We ran r2SCAN meta-GGA on Mn at the Σ7 (321) symmetric tilt boundary with a [-111] tilt axis in fcc rhodium (substitutional at Rh site, 3.7 solute atoms/nm²) and found that its minimum Mn-Rh distance is 2.67 angstrom, its manganese solute charge by Bader partitioning is 0.90 e, its increase in normal expansion over the pure, solute-free grain boundary is 0.00 angstrom and its manganese solute magnetic moment is 3.73 μ_B.